Simulation summary

We ran RPBE on r2SCAN+rVV10 geometries on a shorted capacitor of wurtzite AlN (0001) between IrO2-ended SrIrO3(001) electrodes (8 cation planes thick, cubic perovskite SrIrO3 strained to fit the film, single domain) (remark: the same calculation in HSE06 missed its lab check; an electrode reconstructed; an interface reacted) and found that its electron injection barrier at the electrode from which the polarization points away is 2.94 eV, its n-type SBH (polarization into the interface) is 2.48 eV, its Schottky barrier for holes Φ$_{Bp}$ (P away from the contact) is 1.38 eV and its p-type SBH (polarization into the interface) is 1.84 eV.
We ran ωB97M-V//r2SCAN+rVV10 on (cyclopentadienyl)tris(dimethylamido)hafnium adsorbed on a full inhibitor layer of CF3COOH (bound by CF3COOH + NH2* → C2O2F3* + NH3; 3.4 per nm²), less one molecule per cell, on amorphous Si3N4 with 4.3 NH2 and 4.3 NH per nm² (1.16 nm² cell) (remark: not checked against measurements; one patch of a glass that a learned potential made; the slab has a lower form) and found that its non-dissociative adsorption energy (negative if bound) is -1.11 eV.